crystal, case, functional, remark, ¹⁷O quadrupole coupling C_Q (eQV_zz/h) [MHz], η (EFG)
a-InGaZnO4 at a low density of 5.53 g/cm³, "O atom (bonded to 2 In and 1 Zn; to 3 In without the defect; 2.87 Å from the defect) at an O vacancy holding one H (charge -1; as H on metal; the missing O was bonded to 3 In and 1 Ga; nearest metals Ga at 1.9 Å, In at 2.6 Å, In at 2.7 Å, In at 3.1 Å and Ga at 3.2 Å)", DFT-r2SCAN, "such values missed their lab check; a learned potential made the glass; metals trap two of the electrons, and in HSE06 such forms are almost never as stable as charge +1; includes a lasting rearrangement of the glass", 2.73, 0.80